YSc2InN4 (P-42m) / DFT (LDA) (remark: doubtful: it includes the strain energy of another functional's geometry) / energy of mixing from YSc3N4 and YIn3N4 in the P-43m structure: 0.780 meV/atom